First-principles data

crystal  system  method  remark  result
initially bare Ru(10-10), after adsorbing 26.2 H per nm²  reaction H(g) → H(surface), 0.92 nm² cell  RPBE//r²SCAN+rVV10  r2SCAN+rVV10 missed its lab check; r2SCAN+rVV10's magnetism here may be an artefact  average reaction energy from zero to this coverage -2.44 eV
TaN(100) slab (cubic polymorph), initially bare, with O surface coverage of 7.8 atoms per square nanometre  reaction 1/2 O2(g) → O(surface), 0.77 nm² supercell  r²SCAN+rVV10  not checked against measurements; a rebuilt layer, which a real surface needn't reach; r2SCAN+rVV10's magnetism here may be an artefact; the starting surface has a lower form  average reaction energy from zero to this coverage -4.41 eV; interval-averaged reaction energy (coverage from 5.2/nm² to the current coverage) -4.46 eV
Ge(100)-(2×1), with one H on each dimer atom, after replacing 3.1 H per nm² by Cl  reaction H(surface) + HCl(g) → Cl(surface) + H2(g), 1.28 nm² cell  rev-vdW-DF2//r²SCAN+rVV10  r2SCAN+rVV10 missed its lab check on metals  average reaction energy from zero to this coverage -0.71 eV; interval-averaged reaction energy (coverage from 1.6/nm² to the current coverage) -0.67 eV
initially clean ZrN(100) after adsorption of 28.6 F atoms per nm²  reaction F(g) → F(surface), 0.84 nm² supercell  RPBE//r²SCAN+rVV10  not checked against measurements; a rebuilt layer, which a real surface needn't reach; its electronic state is in doubt; the slab may be too thin  average reaction energy from zero to this coverage -4.83 eV
O adsorbed on clean Ir(111), coverage 3.9 nm⁻²  reaction 1/2 O2(g) → O(surface), 0.76 nm² supercell  rev-vdW-DF2//r²SCAN+rVV10  r2SCAN+rVV10 missed its lab check  average reaction energy from zero to this coverage -1.86 eV; interval-averaged reaction energy (coverage from 1.3/nm² to the current coverage) -1.82 eV
O adsorbed on clean Rh(111), coverage 24.1 nm⁻²  reaction O(g) → O(surface), 0.75 nm² supercell  RPBE//r²SCAN+rVV10  r2SCAN+rVV10 missed its lab check; a rebuilt layer, which a real surface needn't reach; r2SCAN+rVV10's magnetism here may be an artefact  average reaction energy from zero to this coverage -3.70 eV
AlN(0001), with three F for every four top Al atoms, after adsorbing 6.0 HF per nm²  reaction HF(g) → HF(surface, split or whole), 1.00 nm² cell  RPBE//r²SCAN+rVV10  not checked against measurements; a rebuilt layer, which a real surface needn't reach; the polar slab has an unscreened field  average reaction energy from zero to this coverage -1.64 eV; interval-averaged reaction energy (coverage from 4.0/nm² to the current coverage) -1.55 eV
initially bare Nb(110), after adsorbing 1.1 Br per nm²  reaction 1/2 Br2(g) → Br(surface), 0.92 nm² cell  r²SCAN+rVV10  this method missed its lab check  average reaction energy from zero to this coverage -3.55 eV
H-covered 4H-SiC(0001) face (H:Si = 1:1 in the top layer) after 3.1 H per nm² are replaced by Br  reaction H(surface) + HBr(g) → Br(surface) + H2(g), 0.98 nm² supercell  r²SCAN+rVV10  this method missed its lab check on metals; on the hexagonally stacked one of this polytype's two terraces  average reaction energy from zero to this coverage -0.95 eV; interval-averaged reaction energy (coverage from 1.0/nm² to the current coverage) -0.95 eV
initially bare Si(111), with adatoms and rest atoms (2×2), after adsorbing 1.3 Br per nm²  reaction HBr(g) → Br(surface) + 1/2 H2(g), 1.53 nm² cell  HSE06//r²SCAN+rVV10  r2SCAN+rVV10 missed its lab check on metals  average reaction energy from zero to this coverage -1.72 eV
fluorinated anatase TiO2(001) with 4.7 terminal F per nm², after replacement of 3.1 O per nm² by 2 F each  reaction O(surface) + F2(g) → 2 F(surface) + 1/2 O2(g), 1.28 nm² supercell  HSE06//r²SCAN+rVV10  not checked against measurements; a rebuilt layer, which a real surface needn't reach  average reaction energy from zero to this coverage -4.34 eV
TiSi2(C54)(001), rearranged from the bare surface, at 23.0 adsorbed O per nm²  reaction O(g) → O(surface), 1.57 nm² supercell  rev-vdW-DF2//r²SCAN+rVV10  not checked against measurements; a rebuilt layer, which a real surface needn't reach  average reaction energy from zero to this coverage -7.24 eV
initially bare β-Si3N4(10-10), after adsorbing 6.0 H per nm²  reaction 1/2 H2(g) → H(surface), 1.32 nm² cell  HSE06//r²SCAN+rVV10  not checked against measurements; a rebuilt layer, which a real surface needn't reach  average reaction energy from zero to this coverage -1.67 eV; interval-averaged reaction energy (coverage from 4.5/nm² to the current coverage) -1.50 eV
initially bare Au(100), after adsorbing 23.8 F per nm²  reaction 1/2 F2(g) → F(surface), 1.34 nm² cell  RPBE//r²SCAN+rVV10  r2SCAN+rVV10 missed its lab check; a rebuilt layer, which a real surface needn't reach  average reaction energy from zero to this coverage -1.35 eV; interval-averaged reaction energy (coverage from 17.8/nm² to the current coverage) -1.34 eV
initially clean m-HfO2(001) with 8.5 HBr/nm² adsorbed (rearranged structure)  reaction HBr(g) → HBr(surface, split or whole), 1.05 nm² supercell  rev-vdW-DF2//r²SCAN+rVV10  not checked against measurements; a rebuilt layer, which a real surface needn't reach  interval-averaged reaction energy (coverage from 5.7/nm² to the current coverage) -0.74 eV
diamond(100)-(2×1), with one H on each dimer atom, after replacing 4.0 H per nm² by F  reaction H(surface) + 1/2 F2(g) → F(surface) + 1/2 H2(g), 1.01 nm² supercell  r²SCAN+rVV10  this method missed its lab check on metals  average reaction energy from zero to this coverage -2.15 eV
S adsorbed on clean W(110), coverage 10.6 nm⁻²  reaction 1/2 S2(g) → S(surface), 0.85 nm² supercell  r²SCAN+rVV10  this method missed its lab check  average reaction energy from zero to this coverage -3.34 eV; interval-averaged reaction energy (coverage from 7.1/nm² to the current coverage) -2.22 eV
(111) surface of cubic bixbyite Y2O3, initially clean, after substitution of 2 Br for each of 0.5 O atoms per nm²  reaction O(surface) + 2 HBr(g) → 2 Br(surface) + H2O(g), 1.94 nm² supercell  RPBE//r²SCAN+rVV10  not checked against measurements  average reaction energy from zero to this coverage -2.99 eV
initially clean InP(110) after adsorption of 1.4 Cl atoms per nm²  reaction 1/2 Cl2(g) → Cl(surface), 1.47 nm² supercell  RPBE//r²SCAN+rVV10  r2SCAN+rVV10 missed its lab check on metals; a rebuilt layer, which a real surface needn't reach  average reaction energy from zero to this coverage -1.45 eV
tetragonal SrTiO3(001) (TiO2 termination), clean at the outset, after O→F exchange of 7.4 O per nm² with 2 F per O removed  reaction O(surface) + F2(g) → 2 F(surface) + 1/2 O2(g), 1.21 nm² supercell  r²SCAN+rVV10  not checked against measurements; a rebuilt layer, which a real surface needn't reach; the slab may be too thin  average reaction energy from zero to this coverage -5.35 eV
partially F-exchanged GaN(10-10) (1.0 NH2 per nm² replaced by F), originally with one NH2 on each top Ga and one H on each top N  reaction NH2(surface) + 1/2 F2(g) → F(surface) + 1/2 N2(g) + H2(g), 0.99 nm² supercell  r²SCAN+rVV10  not checked against measurements  average reaction energy from zero to this coverage -2.78 eV
Br adsorbed on clean Mo(211), coverage 8.3 nm⁻²  reaction Br(g) → Br(surface), 0.97 nm² supercell  r²SCAN+rVV10  this method missed its lab check; r2SCAN+rVV10's magnetism here may be an artefact  average reaction energy from zero to this coverage -4.09 eV
OH-terminated a-Al2O3 (rearranged) after substitution of Cl for 3.6 OH per nm²  reaction OH(surface) + HCl(g) → Cl(surface) + H2O(g), 1.11 nm² supercell  HSE06//r²SCAN+rVV10  not checked against measurements; a rebuilt layer, which a real surface needn't reach; one patch of a glass that a learned potential made  average reaction energy from zero to this coverage -0.22 eV; interval-averaged reaction energy (coverage from 1.8/nm² to the current coverage) -0.10 eV
α-SiO2(0001) (quartz, bare siloxane termination + 7.0 adsorbed HBr per nm²)  reaction HBr(g) → HBr(surface, split or whole), 1.44 nm² supercell  RPBE//r²SCAN+rVV10  not checked against measurements; a rebuilt layer, which a real surface needn't reach  average reaction energy from zero to this coverage -0.22 eV; interval-averaged reaction energy (coverage from 4.9/nm² to the current coverage) 0.04 eV